First-principles data

Formula & Space group & System & Method & Result & measured \\
\hline
Mg2MnWO6 & R3 & - & r2SCAN+U & crystal density 5.86 g/cm3; signed distance to the hull of all other phases (positive above) 17 meV/atom & - \\
Ba$_3$CuAg & C2/m & - & r2SCAN+rVV10 & crystal density 4.71 g/cm3; signed distance to the hull of all other phases (positive above) 39 meV/atom; crystal binding energy relative to isolated atoms 2.85 eV/atom; DOS at E$_F$ 0.96 per eV per atom & - \\
TbPo & Fm-3m & - & r2SCAN+rVV10 & crystal density 9.76 g/cm3; signed distance to the hull of all other phases (positive above) 69 meV/atom; DOS at E$_F$ 0.64 per eV per atom & - \\
ScMnOs & Imma & - & r²SCAN & crystal density 9.87 g/cm3; crystal binding energy relative to isolated atoms 5.49 eV/atom; DOS at E$_F$ 0.60 per eV per atom & - \\
CeMn2Ge4O12 & P4/nbm & - & r2SCAN+U & crystal density 5.08 g/cm3; signed distance to the hull of all other phases (positive above) -1 meV/atom & - \\
CuSn$_2$Sb$_3$ & Cc & - & r2SCAN+rVV10 & crystal density 5.90 g/cm3; signed distance to the hull of all other phases (positive above) 39 meV/atom; crystal binding energy relative to isolated atoms 3.21 eV/atom; DOS at E$_F$ 0.05 per eV per atom & - \\
CeNb$_2$N$_4$ & Pnma & - & r²SCAN & crystal density 7.48 g/cm3; signed distance to the hull of all other phases (positive above) 77 meV/atom; crystal binding energy relative to isolated atoms 6.50 eV/atom; DOS at E$_F$ 0.49 per eV per atom & - \\
PdRu$_2$Nb$_4$Te$_{12}$ & C2/m & - & r2SCAN+rVV10 & crystal density 7.34 g/cm3; signed distance to the hull of all other phases (positive above) 37 meV/atom; crystal binding energy relative to isolated atoms 4.41 eV/atom; DOS at E$_F$ 0.49 per eV per atom & - \\
Sr$_3$Sn$_2$Se$_7$ & P2$_1$/c & - & r2SCAN+rVV10 & crystal density 4.93 g/cm3; signed distance to the hull of all other phases (positive above) 39 meV/atom; crystal binding energy relative to isolated atoms 4.02 eV/atom & - \\
normal spinel MgIn$_2$S$_4$ & - & - & r²SCAN & crystal density 4.03 g/cm3; signed distance to the hull of all other phases (positive above) -10 meV/atom; crystal binding energy relative to isolated atoms 3.66 eV/atom & density 4.132 g/cm³ (spinel, X-ray density) \\
ZrI$_4$ & P2/c & - & r2SCAN+rVV10 & crystal density 4.85 g/cm3; signed distance to the hull of all other phases (positive above) -124 meV/atom; crystal binding energy relative to isolated atoms 3.39 eV/atom & ZrI4 (phase not stated): density 4.85 g/cm³ (cubic), cohesive energy 3.13 eV per atom (heats of formation) \\
K$_7$AgCa$_8$Bi$_8$Cl$_{48}$ & P-3 & - & HSEsol & crystal density 3.02 g/cm3; signed distance to the hull of all other phases (positive above) 6 meV/atom & - \\
YIn7Ga24O48 & Cm & - & B3LYP & crystal density 5.63 g/cm3; signed distance to the hull of all other phases (positive above) 96 meV/atom & - \\
brownmillerite-type Ca$_2$MnAlO$_5$ & - & - & r²SCAN & crystal density 3.75 g/cm3; signed distance to the hull of all other phases (positive above) -1 meV/atom; crystal binding energy relative to isolated atoms 5.78 eV/atom; DOS at E$_F$ 0.07 per eV per atom & - \\
Ag$_3$Cd$_2$F$_7$ & Cmc2$_1$ & - & r2SCAN+rVV10 & crystal density 6.52 g/cm3; signed distance to the hull of all other phases (positive above) 59 meV/atom; crystal binding energy relative to isolated atoms 3.30 eV/atom & - \\
Ir$_4$BeAl$_3$ & P4/mmm & - & r²SCAN & crystal density 13.97 g/cm3; signed distance to the hull of all other phases (positive above) 0 meV/atom; crystal binding energy relative to isolated atoms 6.35 eV/atom; DOS at E$_F$ 0.12 per eV per atom & - \\
Ho$_5$BTe$_4$ & C2/m & - & r²SCAN & crystal density 8.33 g/cm3; signed distance to the hull of all other phases (positive above) 3 meV/atom; DOS at E$_F$ 0.34 per eV per atom & - \\
CaCdO$_2$ & Pnma & - & r²SCAN & crystal density 5.71 g/cm3; signed distance to the hull of all other phases (positive above) 62 meV/atom; crystal binding energy relative to isolated atoms 4.40 eV/atom & - \\
Zr2SnC MAX phase & P63/mmc & - & r2SCAN+rVV10 & crystal density 7.25 g/cm3; crystal binding energy relative to isolated atoms 6.70 eV/atom; DOS at E$_F$ 0.389 per eV per atom & density 7.16 g/cm³ (211 MAX phase, theoretical density from lattice parameters) \\
HoGa$_2$ & P6/mmm & - & r²SCAN & crystal density 8.27 g/cm3; signed distance to the hull of all other phases (positive above) -69 meV/atom; DOS at E$_F$ 0.35 per eV per atom & - \\
Cu$_3$Au$_4$Al & I4/mmm & - & r²SCAN & crystal density 14.09 g/cm3; signed distance to the hull of all other phases (positive above) -1 meV/atom; crystal binding energy relative to isolated atoms 3.78 eV/atom; DOS at E$_F$ 0.28 per eV per atom & - \\
GaSiTe & R-3m & - & r²SCAN & crystal density 4.53 g/cm3; signed distance to the hull of all other phases (positive above) 28 meV/atom; crystal binding energy relative to isolated atoms 3.53 eV/atom & - \\
SmPt3Zn2 & P6/mmm & - & r²SCAN & crystal density 13.71 g/cm3; signed distance to the hull of all other phases (positive above) 14 meV/atom; DOS at E$_F$ 0.42 per eV per atom & - \\
LiZr$_{15}$N$_{16}$ & Im-3m & no spin & r²SCAN & crystal density 6.95 g/cm3; crystal binding energy relative to isolated atoms 7.00 eV/atom; DOS at E$_F$ 0.325 per eV per atom & - \\
ScAl$_{16}$Sb$_{15}$O$_{48}$ & R3 & - & optB86b-vdW & crystal density 4.57 g/cm3; signed distance to the hull of all other phases (positive above) 42 meV/atom & - \\
Y$_4$TeSe$_3$ & P6$_3$/mmc & - & r²SCAN & crystal density 5.93 g/cm3; signed distance to the hull of all other phases (positive above) 6 meV/atom; crystal binding energy relative to isolated atoms 5.20 eV/atom; DOS at E$_F$ 0.38 per eV per atom & - \\
AuTa3O8 & P21/c & - & r²SCAN & crystal density 9.46 g/cm3; signed distance to the hull of all other phases (positive above) 109 meV/atom; crystal binding energy relative to isolated atoms 6.77 eV/atom & - \\
Sc6Rh2In & Immm & - & r²SCAN & crystal density 5.11 g/cm3; signed distance to the hull of all other phases (positive above) 29 meV/atom; crystal binding energy relative to isolated atoms 4.79 eV/atom; DOS at E$_F$ 1.01 per eV per atom & - \\
BiScTe$_3$ & P2/m & - & rev-vdW-DF2 & crystal density 6.52 g/cm3; signed distance to the hull of all other phases (positive above) 42 meV/atom & - \\
BiSnSe$_2$Br & C2/m & - & r2SCAN+rVV10 & crystal density 6.27 g/cm3; signed distance to the hull of all other phases (positive above) 41 meV/atom; crystal binding energy relative to isolated atoms 3.11 eV/atom & - \\
PbAs$_2$O$_6$ & P-31m & - & r2SCAN+rVV10 & crystal density 6.64 g/cm3; signed distance to the hull of all other phases (positive above) -75 meV/atom; crystal binding energy relative to isolated atoms 4.38 eV/atom & density 6.42 g/cm³ (288 K, specific gravity 15/15 C, crystalline salt) \\
Ca$_2$Ga$_2$Se$_2$S$_3$ & P-3m1 & - & r2SCAN+rVV10 & crystal density 3.64 g/cm3; signed distance to the hull of all other phases (positive above) 35 meV/atom; crystal binding energy relative to isolated atoms 4.28 eV/atom & - \\